| compound | space group | case | theory | remark | result |
|---|---|---|---|---|---|
| rhombohedral InScGaAlO6 | R3, #146 | Pb dopant on an In site, on 1 of 4 sublattice sites | GGA-PBEsol | - | total magnetization of the cell 0.924 μ_B; largest on-site spin moment 0.213 μ_B |
| tetragonal KNaMg2F6 | P4/mmm, #123 | O dopant on a F site (2-fold site), with 16.7% oxygen | r²SCAN | - | total magnetization of the cell 1 μ_B; largest on-site spin moment 0.835 μ_B |
| GaAlS3 | R3c | neutral S-on-Al antisite, 40-atom cell | r2SCAN+D3(BJ)-ATM | - | total magnetization of the cell 1 μ_B; largest on-site spin moment 0.231 μ_B |
| trigonal Al4TeSe2S | P3m1, #156 | I dopant on a Se site (site 2 of 2), on 1 of 8 sublattice sites | DFT-LDA | doubtful: the moment doesn't fit the electron count, so bands are partly filled on this k-mesh | total magnetization of the cell 0.557 μ_B; largest on-site spin moment 0.025 μ_B |
| monoclinic SiC | C2/m, #12 | N dopant on a C site, on 1 of 14 sublattice sites | DFT-LDA | doubtful | total magnetization of the cell 0.224 μ_B; largest on-site spin moment 0.052 μ_B |
| willemite-II Si3N4 | - | Al dopant on a Si site, on 1 of 12 sublattice sites | GGA-PBE | - | total magnetization of the cell 1 μ_B; largest on-site spin moment 0.057 μ_B |
| trigonal SnSi5Ge6 | P3m1, #156 | In dopant on a Sn site, on 1 of 4 sublattice sites | r2SCAN+rVV10 | doubtful: the moment doesn't fit the electron count, so bands are partly filled on this k-mesh | total magnetization of the cell 0.556 μ_B; largest on-site spin moment 0.065 μ_B |
| orthorhombic PbO | - | Ag dopant on a Pb site, on 1 of 16 sublattice sites | r2SCAN+rVV10 | - | total magnetization of the cell 1 μ_B; largest on-site spin moment 0.340 μ_B |
| tetragonal SiGeC2 | P-4m2, #115 | N dopant on a C site (next to 4 Si), on 1 of 16 sublattice sites | DFT-LDA | doubtful | total magnetization of the cell 0.000 μ_B; largest on-site spin moment 0.000 μ_B |
| rhombohedral Cd2SnGeO6 | R3, #146 | Bi dopant on a Ge site, on 1 of 4 sublattice sites | GGA-PBE | doubtful | total magnetization of the cell 0.481 μ_B; largest on-site spin moment 0.049 μ_B |
| rhombohedral Mg2SiGeO6 | R3, #146 | In dopant on a Si site, on 1 of 4 sublattice sites | DFT-LDA | - | total magnetization of the cell 0.999 μ_B; largest on-site spin moment 0.080 μ_B |
| Ba2ZrTiO6 | P4mm | F substituting for O (next to 1 Ti), 1 in 24 | GGA-PBEsol | doubtful | total magnetization of the cell 0.329 μ_B; largest on-site spin moment 0.042 μ_B |
| anatase-type ZrO2 | I4_1/amd, #141 | N dopant on an O site, on 1 of 20 sublattice sites | r²SCAN | - | total magnetization of the cell 1 μ_B; largest on-site spin moment 0.645 μ_B |
| ScPb2NbO6 | Amm2 | N substituting for O (next to 2 Sc), 16.7% N | SCAN | - | total magnetization of the cell 0.982 μ_B; largest on-site spin moment 0.280 μ_B |
| tetragonal AgBiMo2O8 | I-4, #82 | vanadium dopant on a Mo site (site 1 of 2), on 1 of 4 sublattice sites | GGA-PBEsol | - | total magnetization of the cell 1 μ_B; largest on-site spin moment 0.222 μ_B |
| orthorhombic In3P2As | Pmm2, #25 | neutral antisite In on the As sublattice, supercell of 24 atoms | GGA-PBEsol | doubtful: the moment doesn't fit the electron count, so bands are partly filled on this k-mesh | total magnetization of the cell 0.502 μ_B; largest on-site spin moment 0.068 μ_B |
| β-Ge3N4 | P63/m | S substituting for N (site 1 of 2), 1 in 16 | rev-vdW-DF2 | doubtful | total magnetization of the cell 0.001 μ_B; largest on-site spin moment 0.000 μ_B |
| Bi2InSbTe6 | - | neutral Bi vacancy (site 2 of 2) in a sheet, supercell of 20 atoms | PW91 | doubtful: the moment doesn't fit the electron count, so bands are partly filled on this k-mesh | total magnetization of the cell 0.699 μ_B; largest on-site spin moment 0.075 μ_B |
| trigonal TiSiC2 | P3m1, #156 | In dopant on a Si site (site 3 of 3), with 16.7% indium | GGA-PBEsol | doubtful | total magnetization of the cell 0.306 μ_B; largest on-site spin moment 0.136 μ_B |
| rhombohedral NiO | R-3m, #166 | neutral Ni vacancy, supercell of 28 atoms | GGA-PBE | doubtful | total magnetization of the cell 0.000 μ_B |
| trigonal ScGe2SbTe5 | P3m1, #156 | neutral antisite Te on the Ge sublattice (site 1 of 2), supercell of 36 atoms | DFT-LDA | doubtful: the moment doesn't fit the electron count, so bands are partly filled on this k-mesh | total magnetization of the cell 1.323 μ_B; largest on-site spin moment 0.473 μ_B |
| tetragonal CuAlCr4S8 | I-4m2, #119 | Sb dopant on a S site (next to 3 Cr and 1 Cu), on 1 of 16 sublattice sites | DFT-LDA | - | total magnetization of the cell 22.93 μ_B; largest on-site spin moment 2.878 μ_B |
| rhombohedral LaY2AlO6 | R3, #146 | N dopant on an O site (next to 1 Al, 1 La and 2 Y), with 16.7% nitrogen | revTPSS | - | total magnetization of the cell 1 μ_B; largest on-site spin moment 0.504 μ_B |
| rutile MgF2 | - | S dopant on a F site, on 1 of 16 sublattice sites | PBE+D3(BJ) | - | total magnetization of the cell 1 μ_B; largest on-site spin moment 0.988 μ_B |